Relaxed structures from a DFT study of Fe on B's site in BAs (F-43m)

They can include metastable forms and reference structures, such as a clean host or a free molecule. Learned potentials proposed many of the starting structures, and made any amorphous part.

A periodic cell (As128B127Fe, net moment 3 μB), relaxed in r2SCAN:
256
Lattice="-9.569 9.569 9.569 9.569 -9.569 9.569 9.569 9.569 -9.569" pbc="T T T"
As 8.376 10.757 -6.002
B 4.782 4.782 -4.783
B 7.173 7.176 -4.789
B 7.181 11.955 -4.798
As 3.588 3.587 -3.583
As 8.373 3.584 -3.586
As 13.147 3.594 -3.593
As 5.98 5.98 -3.589
As 10.761 5.985 -3.596
As 3.581 8.373 -3.583
As 8.373 8.373 -3.597
As 5.983 10.761 -3.595
As 3.593 13.149 -3.592
B 4.795 2.396 -2.392
B 9.569 2.391 -2.391
B 14.337 2.402 -2.393
B 2.395 4.791 -2.39
B 7.182 4.788 -2.394
B 11.954 4.792 -2.396
B 4.786 7.181 -2.394
B 9.568 7.18 -2.398
B 2.389 9.569 -2.389
B 7.179 9.568 -2.398
B 4.791 11.955 -2.395
B 2.402 14.342 -2.391
As 17.802 1.324 -1.252
As 3.607 1.203 -1.192
As 8.375 1.196 -1.195
As 13.148 1.199 -1.197
As 1.204 3.601 -1.189
As 5.99 3.596 -1.196
As 10.762 3.593 -1.198
As 15.498 3.636 -1.197
As 3.596 5.988 -1.195
As 8.376 5.986 -1.198
As 1.195 8.374 -1.194
As 5.985 8.375 -1.198
As 3.592 10.762 -1.197
As 1.199 13.151 -1.196
Fe 0 0 0
B 4.798 0 0
B 9.569 0 0
B 14.339 0 0
B 7.182 2.396 0
B 11.955 2.396 0
B 2.466 2.461 0.005
B 16.671 2.461 -0.005
B 0 4.793 0
B 4.817 4.816 0
B 9.569 4.789 0
B 2.396 7.18 0
B 7.188 7.188 0
B 0 9.569 0
B 4.788 9.569 0
B 2.396 11.957 0
B 0 14.344 0
As 8.375 -1.197 1.195
As 5.989 1.199 1.197
As 10.763 1.196 1.195
As 15.53 1.203 1.192
As 3.639 3.636 1.197
As 8.376 3.593 1.197
As 13.147 3.596 1.196
As 1.199 5.986 1.196
As 6 6 1.198
As 10.762 5.986 1.198
As -1.196 8.374 1.194
As 3.592 8.375 1.197
As 8.378 8.378 1.199
As 1.195 10.764 1.194
As 5.985 10.762 1.198
As 3.596 13.149 1.195
As 1.204 15.537 1.189
As 1.335 1.324 1.253
B 9.569 -2.392 2.391
B 2.432 0.006 2.402
B 7.181 0 2.392
B 11.956 -0.001 2.392
B 16.706 -0.007 2.401
B 0.003 2.419 2.395
B 4.8 2.402 2.393
B 9.569 2.391 2.391
B 14.342 2.396 2.392
B 2.402 4.796 2.391
B 7.184 4.792 2.396
B 11.956 4.788 2.394
B 0 7.179 2.391
B 4.791 7.182 2.395
B 9.569 7.18 2.398
B -2.39 9.569 2.389
B 2.389 9.569 2.389
B 7.179 9.569 2.398
B -0.001 11.958 2.391
B 4.786 11.957 2.393
B 2.395 14.346 2.39
B -0.003 16.719 2.394
As 8.373 -3.585 3.586
As 13.147 -3.595 3.593
As 1.192 -1.188 3.567
As 5.987 -1.196 3.589
As 10.763 -1.197 3.589
As 15.521 -1.201 3.6
As 3.617 1.2 3.601
As 8.375 1.196 3.589
As 13.151 1.195 3.589
As 1.201 3.608 3.595
As 5.99 3.594 3.593
As 10.764 3.584 3.586
As -1.195 5.984 3.586
As 3.593 5.988 3.592
As 8.376 5.985 3.596
As -3.582 8.373 3.583
As 1.195 8.374 3.587
As 5.983 8.376 3.595
As -1.196 10.764 3.587
As 3.581 10.765 3.583
As 1.195 13.154 3.586
As -1.201 15.53 3.595
B 4.782 -4.782 4.783
B 9.568 -4.775 4.78
B 2.388 -2.387 4.771
B 7.179 -2.39 4.784
B 11.957 -2.392 4.787
B 0 0 4.772
B 4.8 0 4.793
B 9.569 0 4.785
B 14.338 -0.001 4.793
B 2.395 2.393 4.78
B 7.181 2.391 4.787
B 11.959 2.39 4.784
B -4.782 4.782 4.783
B 0 4.794 4.789
B 4.787 4.787 4.786
B 9.569 4.774 4.78
B -2.388 7.177 4.782
B 2.39 7.179 4.785
B 7.181 7.182 4.798
B -4.769 9.568 4.776
B 0 9.569 4.784
B 4.769 9.569 4.776
B -2.39 11.959 4.785
B 2.388 11.96 4.782
B 7.173 11.962 4.789
B -0.001 14.343 4.789
As 8.368 -5.961 5.974
As 5.975 -3.581 5.977
As 10.764 -3.585 5.983
As 3.586 -1.193 5.974
As 8.373 -1.195 5.982
As 1.196 1.195 5.972
As 5.987 1.196 5.986
As 10.764 1.195 5.982
As -1.193 3.584 5.973
As 3.589 3.589 5.98
As 8.374 3.585 5.982
As -3.579 5.974 5.976
As 1.195 5.984 5.983
As 5.98 5.982 5.986
As 10.77 5.96 5.974
As -5.953 8.368 5.969
As -1.194 8.372 5.98
As 3.582 8.373 5.98
As 8.376 8.381 6.002
As -3.582 10.764 5.98
As 1.194 10.765 5.98
As 5.952 10.769 5.969
B 9.566 -7.151 7.175
B 7.166 -4.773 7.178
B 4.777 -2.387 7.174
B 9.568 -2.39 7.178
B 2.389 0 7.171
B 7.179 0 7.18
B 0 2.388 7.171
B 4.782 2.388 7.175
B 9.569 2.389 7.178
B -2.385 4.776 7.173
B 2.387 4.781 7.175
B 7.173 4.777 7.179
B 9.572 7.15 7.174
B -4.769 7.167 7.176
B 0 7.177 7.178
B 4.773 7.173 7.177
B -7.137 9.562 7.168
B -2.388 9.568 7.177
B 2.387 9.569 7.177
B 7.136 9.575 7.168
As -8.234 8.244 8.317
As 3.568 -3.569 8.371
As 8.369 -3.583 8.373
As 1.191 -1.191 8.37
As 5.977 -1.194 8.372
As -1.191 1.19 8.37
As 3.583 1.193 8.371
As 8.373 1.195 8.375
As -3.569 3.569 8.371
As 1.193 3.583 8.371
As 5.973 3.581 8.374
As -5.93 5.933 8.372
As -1.193 5.976 8.371
As 3.578 5.972 8.373
As 8.364 5.968 8.38
As -3.58 8.369 8.372
As 1.194 8.372 8.374
As 5.961 8.365 8.377
B 4.751 -4.753 9.569
B 2.38 -2.381 9.569
B 7.173 -2.389 9.569
B 0 0 9.569
B 4.78 0 9.569
B -2.381 2.38 9.569
B 2.38 2.38 9.569
B 7.173 2.388 9.569
B -4.752 4.753 9.569
B 0 4.779 9.569
B 4.751 4.753 9.569
B -7.103 7.108 9.564
B 7.102 7.108 9.574
B -2.387 7.172 9.569
B 2.386 7.172 9.569
As 8.364 -5.968 10.758
As 5.973 -3.581 10.764
As 3.583 -1.194 10.767
As 1.191 1.191 10.768
As 5.977 1.193 10.766
As -1.193 3.583 10.767
As 3.569 3.569 10.767
As 8.369 3.582 10.765
As 5.93 5.933 10.766
As -3.579 5.972 10.765
As 1.193 5.976 10.766
As 8.233 8.245 10.821
As -5.961 8.365 10.761
As 3.579 8.369 10.766
B 7.173 -4.778 11.959
B 4.782 -2.388 11.962
B 2.389 -0.001 11.967
B -0.001 2.388 11.967
B 4.777 2.386 11.964
B -2.387 4.781 11.963
B 2.385 4.776 11.965
B 7.166 4.773 11.96
B -4.774 7.173 11.961
B 4.768 7.167 11.962
As 5.98 -5.982 13.152
As 3.589 -3.589 13.158
As 1.196 -1.196 13.166
As -1.196 1.195 13.166
As 3.586 1.192 13.164
As -3.589 3.589 13.158
As 1.192 3.584 13.165
As 5.975 3.58 13.161
As -5.981 5.982 13.152
B 2.395 -2.393 14.358
B 0 0 14.366
B 2.388 2.386 14.367
As 1.192 1.188 15.571

A periodic cell (As128B127Fe, net moment 3 μB), relaxed in HSE06:
256
Lattice="-9.5425 9.5425 9.5425 9.5425 -9.5425 9.5425 9.5425 9.5425 -9.5425" pbc="T T T"
B 4.768 4.769 -4.769
B 7.154 7.155 -4.776
As 3.577 3.578 -3.572
As 8.35 3.572 -3.573
As 13.111 3.584 -3.582
As 5.963 5.963 -3.579
As 10.731 5.967 -3.585
As 8.349 8.35 -3.587
As 3.572 8.35 -3.573
As 5.967 10.731 -3.585
As 3.584 13.112 -3.582
B 4.78 2.389 -2.384
B 9.542 2.383 -2.382
B 14.299 2.396 -2.385
B 2.389 4.781 -2.384
B 7.161 4.774 -2.387
B 11.921 4.779 -2.388
B 4.774 7.162 -2.387
B 9.541 7.16 -2.391
B 2.383 9.543 -2.382
B 7.16 9.542 -2.391
B 4.778 11.921 -2.388
B 2.395 14.299 -2.385
As 3.595 1.201 -1.187
As 8.351 1.193 -1.191
As 13.113 1.196 -1.193
As 1.2 3.595 -1.187
As 5.973 3.587 -1.192
As 10.732 3.583 -1.193
As 3.586 5.973 -1.192
As 8.352 5.969 -1.194
As 1.192 8.351 -1.191
As 5.969 8.353 -1.194
As 3.582 10.732 -1.193
As 1.196 13.113 -1.193
Fe -0.001 0 0
B 4.783 0 0
B 9.542 0 0
B 14.301 0 0
B 7.161 2.39 0.001
B 11.923 2.39 0
B 2.462 2.462 0.004
B -0.001 4.783 0
B 4.805 4.806 0
B 9.542 4.776 0
B 2.389 7.162 0.001
B 7.169 7.169 0
B -0.001 9.542 0
B 4.775 9.542 0
B 2.389 11.923 0
B -0.001 14.302 0
As 8.351 -1.193 1.192
As 5.971 1.196 1.194
As 10.733 1.193 1.192
As 15.489 1.201 1.188
As 3.631 3.631 1.194
As 8.352 3.583 1.194
As 13.111 3.587 1.193
As 1.196 5.972 1.194
As 5.984 5.985 1.195
As 10.732 5.969 1.195
As -1.193 8.351 1.192
As 3.582 8.353 1.194
As 8.355 8.355 1.196
As 1.192 10.734 1.192
As 5.969 10.732 1.195
As 3.586 13.112 1.193
As 1.2 15.49 1.188
As 1.343 1.343 1.264
B 9.542 -2.383 2.383
B 2.422 0.005 2.395
B 7.16 0 2.385
B 11.924 -0.001 2.385
B 16.662 -0.005 2.395
B 0.004 2.422 2.395
B 4.785 2.396 2.386
B 9.542 2.383 2.383
B 14.303 2.389 2.385
B 2.395 4.786 2.386
B 7.163 4.779 2.389
B 11.922 4.774 2.388
B 0 7.161 2.385
B 4.778 7.164 2.389
B 9.543 7.16 2.392
B -2.384 9.543 2.383
B 2.383 9.542 2.383
B 7.16 9.543 2.392
B -0.001 11.924 2.385
B 4.774 11.923 2.388
B 2.389 14.304 2.385
B -0.005 16.663 2.395
As 8.35 -3.572 3.574
As 13.111 -3.584 3.583
As 1.186 -1.187 3.558
As 5.969 -1.192 3.578
As 10.733 -1.193 3.578
As 15.479 -1.197 3.59
As -1.187 1.187 3.558
As 3.605 1.197 3.59
As 8.351 1.192 3.578
As 13.115 1.192 3.578
As 1.196 3.605 3.59
As 5.973 3.584 3.583
As 10.734 3.572 3.574
As -1.193 5.969 3.578
As 3.584 5.973 3.583
As 8.353 5.967 3.586
As -3.573 8.35 3.574
As 1.192 8.351 3.578
As 5.967 8.354 3.586
As -1.193 10.734 3.578
As 3.572 10.735 3.574
As -3.585 13.112 3.583
As 1.191 13.116 3.578
As -1.198 15.48 3.59
B 4.768 -4.769 4.77
B 9.541 -4.757 4.764
B 2.38 -2.381 4.758
B 7.158 -2.382 4.77
B 11.924 -2.384 4.773
B -0.001 0 4.76
B 4.785 0.001 4.779
B 9.542 0 4.772
B 14.299 -0.001 4.779
B -2.381 2.381 4.758
B 2.387 2.388 4.767
B 7.16 2.384 4.773
B 11.926 2.382 4.77
B -4.769 4.769 4.77
B 0 4.786 4.779
B 4.773 4.774 4.773
B 9.543 4.757 4.764
B -2.383 7.158 4.77
B 2.383 7.16 4.773
B 7.161 7.162 4.785
B -4.757 9.542 4.764
B -0.001 9.542 4.772
B 4.756 9.543 4.764
B -2.385 11.925 4.773
B 2.382 11.927 4.77
B -0.001 14.299 4.779
As 8.345 -5.937 5.953
As 5.958 -3.569 5.961
As 10.734 -3.573 5.965
As 3.574 -1.189 5.957
As 8.349 -1.191 5.965
As 1.192 1.193 5.956
As 5.97 1.192 5.969
As 10.734 1.191 5.965
As -1.189 3.575 5.957
As 3.578 3.579 5.964
As 8.35 3.573 5.965
As 10.739 5.937 5.953
As -3.57 5.958 5.961
As 1.192 5.97 5.969
As 5.964 5.965 5.97
As -5.938 8.345 5.953
As -1.192 8.35 5.965
As 3.573 8.35 5.965
As 8.355 8.356 5.986
As -3.574 10.735 5.965
As 1.191 10.735 5.965
As 5.937 10.74 5.953
B 9.537 -7.12 7.149
B 9.547 7.12 7.149
B -7.121 9.537 7.149
B 7.12 9.547 7.149
B 7.146 -4.757 7.158
B 4.763 -2.379 7.154
B 9.541 -2.382 7.158
B 2.382 0.001 7.152
B 7.159 0 7.16
B 0 2.382 7.152
B 4.768 2.38 7.156
B 9.542 2.382 7.158
B -2.379 4.764 7.154
B 2.38 4.768 7.156
B 7.153 4.762 7.158
B -4.758 7.147 7.158
B -0.001 7.159 7.16
B 4.761 7.153 7.158
B -2.382 9.542 7.158
B 2.381 9.543 7.158
As 8.198 -8.199 8.28
As 5.91 -5.911 8.35
As 3.557 -3.558 8.348
As 8.346 -3.571 8.35
As 1.187 -1.187 8.347
As 5.959 -1.19 8.349
As -1.188 1.187 8.347
As 3.573 1.19 8.348
As -3.558 3.557 8.348
As 1.189 3.573 8.348
As -5.912 5.911 8.35
As -1.191 5.96 8.349
As -8.2 8.199 8.28
As -3.571 8.346 8.35
As 8.349 1.191 8.352
As 5.955 3.569 8.351
As 8.341 5.947 8.356
As 3.569 5.956 8.351
As 1.191 8.35 8.352
As 5.947 8.342 8.356
B 7.079 -7.08 9.54
B 4.736 -4.737 9.544
B 2.373 -2.373 9.543
B 7.152 -2.381 9.543
B -0.001 0 9.543
B 4.766 0 9.543
B -2.374 2.373 9.543
B 2.373 2.373 9.543
B 7.152 2.381 9.543
B -4.737 4.736 9.544
B 4.736 4.736 9.542
B -0.001 4.767 9.543
B -7.081 7.08 9.539
B 7.079 7.08 9.546
B -2.381 7.153 9.543
B 2.38 7.153 9.543
As 8.341 -5.947 10.73
As 5.955 -3.569 10.735
As 3.573 -1.19 10.738
As 1.187 1.187 10.739
As 5.959 1.19 10.737
As -1.19 3.573 10.738
As 3.557 3.557 10.738
As 8.346 3.571 10.736
As 5.91 5.911 10.736
As -3.57 5.956 10.735
As 1.189 5.96 10.737
As -5.948 8.342 10.73
As 3.57 8.346 10.736
As 8.198 8.199 10.806
B 7.153 -4.762 11.927
B 4.768 -2.381 11.93
B 2.382 -0.001 11.934
B -0.001 2.382 11.934
B 4.763 2.379 11.932
B -2.381 4.768 11.93
B 2.378 4.764 11.932
B 7.146 4.757 11.928
B 4.756 7.147 11.928
B -4.762 7.153 11.927
As 5.964 -5.965 13.116
As 3.578 -3.579 13.122
As 1.192 -1.193 13.13
As -1.193 1.193 13.13
As 3.574 1.189 13.129
As -3.58 3.579 13.122
As 1.188 3.575 13.129
As -5.965 5.965 13.116
B 2.387 -2.388 14.319
B -0.001 0 14.326
B -2.388 2.388 14.319
B 2.38 2.381 14.327
As 1.186 1.187 15.528

A periodic cell (As128B127Fe, net moment 5 μB), relaxed in HSE06:
256
Lattice="-9.5425 9.5425 9.5425 9.5425 -9.5425 9.5425 9.5425 9.5425 -9.5425" pbc="T T T"
As 8.214 8.215 -8.214
B 9.538 7.112 -7.111
B 7.11 9.539 -7.111
As 8.346 5.931 -5.931
As 5.93 8.348 -5.931
B 4.768 4.769 -4.769
B 9.541 4.751 -4.75
B 7.151 7.153 -4.762
B 4.75 9.542 -4.75
As 3.575 3.577 -3.576
As 8.349 3.567 -3.567
As 13.114 3.582 -3.581
As 5.96 5.961 -3.572
As 10.732 5.962 -3.575
As 3.566 8.35 -3.567
As 8.347 8.348 -3.575
As 5.961 10.734 -3.575
As 3.581 13.115 -3.581
B 4.773 2.385 -2.385
B 9.541 2.379 -2.379
B 14.304 2.39 -2.389
B 2.384 4.774 -2.385
B 7.157 4.769 -2.382
B 11.924 4.773 -2.384
B 4.768 7.158 -2.382
B 9.541 7.157 -2.384
B 2.378 9.542 -2.379
B 7.156 9.542 -2.384
B 4.772 11.925 -2.384
B 2.389 14.305 -2.389
As 3.583 1.192 -1.192
As 8.349 1.19 -1.19
As 13.117 1.194 -1.194
As 1.191 3.584 -1.192
As 5.966 3.58 -1.191
As 10.733 3.578 -1.192
As 3.579 5.967 -1.191
As 8.349 5.965 -1.191
As 1.189 8.35 -1.19
As 5.964 8.351 -1.191
As 3.577 10.734 -1.192
As 1.193 13.118 -1.194
Fe -0.001 0 0
B 4.775 0 0
B 9.541 0 0
B 14.308 0 0
B 2.43 2.431 0.004
B 7.157 2.386 0.001
B 11.926 2.386 0
B -0.001 4.776 0
B 4.791 4.792 0.001
B 9.541 4.771 0
B 2.385 7.158 0.001
B 7.162 7.163 0
B -0.001 9.542 0
B 4.77 9.542 0
B 2.385 11.927 0
B -0.001 14.309 0
As 3.583 -1.192 1.193
As 8.349 -1.19 1.191
As 13.117 -1.194 1.195
As 5.966 1.194 1.195
As 10.734 1.19 1.191
As 15.5 1.192 1.193
As -1.193 3.584 1.193
As 3.61 3.611 1.195
As 8.349 3.578 1.192
As 13.117 3.58 1.192
As 1.193 5.967 1.195
As 5.974 5.976 1.193
As 10.733 5.965 1.192
As -1.191 8.35 1.191
As 3.577 8.351 1.192
As 8.351 8.352 1.193
As 1.189 10.735 1.191
As 5.964 10.734 1.192
As -1.195 13.118 1.195
As 3.579 13.118 1.192
As 1.191 15.501 1.193
As 1.327 1.328 1.328
B 4.773 -2.385 2.386
B 9.541 -2.379 2.38
B 14.304 -2.39 2.39
B 2.43 0.003 2.431
B 7.157 0 2.386
B 11.926 0 2.386
B 0.002 2.431 2.431
B 4.779 2.39 2.39
B 9.541 2.379 2.38
B 14.31 2.385 2.386
B -2.386 4.774 2.386
B 2.389 4.78 2.39
B 7.159 4.773 2.385
B 11.926 4.769 2.383
B -0.001 7.158 2.386
B 4.772 7.16 2.385
B 9.542 7.157 2.385
B -2.38 9.543 2.38
B 2.378 9.542 2.38
B 7.156 9.543 2.385
B -0.001 11.927 2.386
B 4.768 11.927 2.383
B -2.391 14.305 2.39
B 2.384 14.311 2.386
As 3.575 -3.577 3.577
As 8.349 -3.567 3.567
As 13.114 -3.582 3.582
As 1.191 -1.192 3.585
As 5.966 -1.191 3.581
As 10.733 -1.192 3.578
As -1.193 1.192 3.585
As 3.61 1.195 3.612
As 8.349 1.192 3.578
As 13.117 1.191 3.581
As -3.578 3.577 3.577
As 1.194 3.611 3.612
As 5.969 3.582 3.582
As 10.734 3.567 3.567
As -1.192 5.967 3.581
As 3.581 5.97 3.582
As 8.35 5.962 3.576
As -3.568 8.35 3.567
As 1.191 8.351 3.578
As 5.961 8.351 3.576
As -1.193 10.734 3.578
As 3.566 10.735 3.567
As -3.583 13.115 3.582
As 1.19 13.118 3.581
B 4.768 -4.769 4.77
B 9.541 -4.751 4.751
B 2.384 -2.385 4.774
B 7.157 -2.383 4.77
B 11.924 -2.384 4.774
B -0.001 0 4.776
B 4.791 0 4.792
B 9.541 0 4.772
B -2.386 2.385 4.774
B 2.389 2.39 4.78
B 7.159 2.384 4.774
B 11.926 2.383 4.77
B -4.77 4.769 4.77
B -0.001 4.792 4.792
B 4.772 4.773 4.774
B 9.542 4.751 4.751
B -2.384 7.158 4.77
B 2.383 7.16 4.774
B 7.156 7.157 4.769
B -4.752 9.542 4.751
B -0.001 9.542 4.772
B 4.75 9.543 4.751
B -2.385 11.925 4.774
B 2.382 11.927 4.77
As 8.346 -5.931 5.932
As 10.736 5.931 5.932
As -5.932 8.348 5.932
As 5.93 10.737 5.932
As 5.96 -3.572 5.961
As 10.732 -3.576 5.963
As 3.579 -1.191 5.967
As 8.349 -1.192 5.965
As 1.193 1.194 5.967
As 5.974 1.193 5.976
As 10.733 1.192 5.965
As -1.192 3.58 5.967
As 3.581 3.582 5.971
As 8.35 3.576 5.963
As -3.574 5.961 5.961
As 1.192 5.975 5.976
As 5.965 5.966 5.966
As -1.193 8.351 5.965
As 3.574 8.351 5.963
As 8.349 8.35 5.959
As -3.577 10.734 5.963
As 1.191 10.734 5.965
B 9.538 -7.112 7.112
B 9.545 7.112 7.112
B -7.113 9.539 7.112
B 7.11 9.546 7.112
B 7.151 -4.763 7.153
B 4.768 -2.383 7.159
B 9.541 -2.384 7.157
B 2.384 0 7.159
B 7.162 0 7.164
B -0.001 2.386 7.159
B 4.772 2.384 7.16
B 9.542 2.384 7.157
B -2.384 4.769 7.159
B 2.383 4.773 7.16
B 7.156 4.769 7.158
B -4.764 7.153 7.153
B -0.001 7.163 7.164
B 4.767 7.157 7.158
B -2.386 9.542 7.157
B 2.383 9.543 7.157
As 8.214 -8.215 8.215
As -8.216 8.215 8.215
As 5.93 -5.931 8.348
As 8.347 -3.576 8.349
As -5.932 5.931 8.348
As -3.577 8.348 8.349
As 3.566 -3.567 8.35
As 1.189 -1.19 8.35
As 5.964 -1.192 8.351
As -1.191 1.19 8.35
As 3.577 1.192 8.351
As 8.351 1.193 8.353
As -3.568 3.567 8.35
As 1.191 3.578 8.351
As 5.961 3.576 8.352
As -1.193 5.965 8.351
As 3.574 5.962 8.352
As 8.349 5.958 8.351
As 1.191 8.352 8.353
As 5.957 8.35 8.351
B 7.11 -7.112 9.539
B 4.75 -4.751 9.543
B 2.378 -2.379 9.543
B 7.156 -2.384 9.543
B -0.001 0 9.543
B 4.77 0 9.543
B -2.38 2.379 9.543
B 2.378 2.379 9.543
B 7.156 2.384 9.543
B -4.752 4.751 9.543
B -0.001 4.771 9.543
B 4.75 4.751 9.543
B -7.113 7.112 9.539
B 7.11 7.112 9.546
B -2.386 7.157 9.543
B 2.383 7.157 9.543
As 5.961 -3.576 10.734
As 3.577 -1.192 10.735
As 1.189 1.19 10.735
As 5.964 1.192 10.735
As -1.193 3.578 10.735
As 3.566 3.567 10.736
As 5.93 5.931 10.738
As -3.577 5.962 10.734
As 1.191 5.965 10.735
B 4.772 -2.384 11.926
B 2.385 0 11.927
B -0.001 2.386 11.927
B 4.768 2.383 11.927
B -2.385 4.773 11.926
B 2.382 4.769 11.927
As 3.581 -3.582 13.115
As 1.193 -1.194 13.119
As -1.195 1.194 13.119
As 3.579 1.191 13.119
As -3.583 3.582 13.115
As 1.19 3.58 13.119
B 2.389 -2.39 14.306
B -0.001 0 14.309
B -2.391 2.39 14.306
B 2.384 2.385 14.312
As 1.191 1.192 15.501
